When LuZrPd2 in P4/nmm is calculated with a learned potential, which relaxed it where DFT didn't, the MLIP-optimized volume is 19.03 Å3/atom, the formation energy (MLIP relaxation, no DFT) is -0.817 eV/atom and the energy above hull after MLIP-only relaxation is 13 meV atom⁻¹.
We ran VASP (PBEsol) on SnSe, doped with 10^19 cm⁻³ Li, grown at 500 °C with anion share 1 and found that its decimal logarithm of the hole number density per cubic centimetre is 20.11, its acceptor binding energy is 0.00087 eV, its log10 dopant solubility [cm^-3] is 20.44 and its dopant chemical potential relative to saturation is -0.311 eV.
We ran B3LYP-D3(BJ) on BMe(CF3)(SMe), 300 °C and found that its reaction energy on oxide is -0.54 eV.
When defect chalcopyrite HgGa2Se4 in I-4 is calculated with G0W0@r²SCAN, the calculated Eg^G₀W₀ is 1.98 eV. Experiment gives HgGa2Se4 (I-4) a band gap of 1.95 eV (single crystal, photoelectric measurements).
When CdTe–35% CdSe solid solution with 10^18.8 cm⁻³ P doping, grown at 1000 °C (anion share 0.5) is calculated with VASP (PBEsol with hybrid band edges), the decimal logarithm of the hole number density per cubic centimetre is 16.34, the log10 of the number of compensating elementary charges per cm³ is 18.68, the log10 dopant solubility [cm^-3] is 18.16 and the dopant chemical potential relative to saturation is 0.258 eV.
We ran r²SCAN+rVV10 on Ba2ZnBi2 in Ibam, no. 72 and found that its density is 6.76 g/cc, its energy relative to competing phases is -35 meV atom⁻¹ and its cohesion energy is 3.18 eV/atom.
We ran r²SCAN+rVV10 on TiBrCl in P-3m1 and found that its largest local moment is 0.90 μB, its net magnetization is 0.00 T and its energy of the lowest non-ferromagnetic order relative to the ferromagnetic state is -34 meV per magnetic atom.
We ran our DFT code (r²SCAN) on SnS with 10^18.68 sodium dopant atoms per cubic centimetre, synthesized at 340 °C with the anion share set to 1 (remark: in holes, at the solubility limit) and found that its log₁₀ of the upper limit on doping in cm⁻³ is 20.19.
When the (001) surface of CsInHf2O6 in P-1 (another cut) is calculated with r²SCAN+rVV10 (remark: may be polar), the surface energy γ is 1.30 J/m2.
We ran r2SCAN meta-GGA on NaAlSiO4 in Pnma, no. 62 and found that its density is 3.85 g/cc, its energy relative to competing phases is 163 meV atom⁻¹ and its cohesion energy is 5.77 eV/atom. As measured, NaAlSiO4 (nepheline, P63) has a density of 2.623 g/cm³ (293 K).
We ran PET-MAD on the (100) surface plane of half-Heusler TbNiSb and found that its ΔE_ads of undissociated CH4 (relaxed and computed with an ML potential) is -0.32 eV and its MLIP energy of adjacent coadsorbed CH4 fragments (MLIP-relaxed structures) is -0.53 eV.
When the (0001) surface of Hf2Sb2N in P-3m1 is calculated with r2SCAN meta-GGA, the surface energy γ is 0.07 J/m2.
When YSi2 in P6/mmm is calculated with DFT (PBE), the density is 4.18 g/cc, the energy relative to competing phases is 90 meV atom⁻¹, the cohesion energy is 4.97 eV/atom and the density of states at the Fermi energy is 0.68 per eV per atom. When it is measured, the density is 4.265 g/cm³ (hexagonal, X-ray).
We ran our DFT code (r²SCAN) on the Au contact on (110)-oriented GaP and found that its n-type SBH is 1.41 eV. Experiment gives Au on GaP a Schottky barrier for electrons of 1.25 eV (n-type, extrapolated to 0 K, current vs inverse temperature).
We ran r²SCAN+rVV10 on MgIBr in P-3m1, no. 164 and found that its density is 4.21 g/cc, its energy relative to competing phases is 25 meV atom⁻¹ and its cohesion energy is 3.01 eV/atom.
We ran r²SCAN+rVV10 on YPt2Pb in P6_3/mmc, no. 194 and found that its density is 13.73 g/cc, its energy relative to competing phases is 48 meV atom⁻¹, its cohesion energy is 5.77 eV/atom and its density of states at the Fermi energy is 0.47 per eV per atom.
We ran DFT (PBE) on the (001) surface plane of CsCaAl6Si2 in P4/mmm, no. 123 and found that its work function Φ is 1.44 eV.
When CsWO3(OH) in P2_1, no. 4 is calculated with HSE06 hybrid DFT, the calculated smallest direct gap is 6.36 eV.
We ran r2SCAN meta-GGA on La3CuGeSe7 in P6_3, no. 173 and found that its density is 5.89 g/cc, its energy relative to competing phases is -46 meV atom⁻¹ and its cohesion energy is 4.74 eV/atom.
We ran optB86b-vdW on the (10-14) surface of rhombohedral BiI3 in R-3 and found that its surface energy γ is 0.23 J/m2.
We ran DFT (PBE) on Ti Σ7(21-30) with Re and Ru and found that its grain boundary energy is -0.441 J/m2, its ideal work of separation is 3.72 J/m2, its E_seg is -1.21 eV per solute and its weakest-bound solute segregation energy is -1.40 eV.
When KZnScTe3 in Cmcm is calculated with r2SCAN meta-GGA, the calculated smallest direct gap is 1.28 eV.
We ran r2SCAN meta-GGA on TlMgP3O9 in P-6c2, no. 188 and found that its electronic dielectric permittivity εel (r2SCAN meta-GGA) is 2.70.
We ran r²SCAN+rVV10 on HfBe in Pm-3m, no. 221 and found that its magnetic moment is 0.00 Bohr magnetons per atom.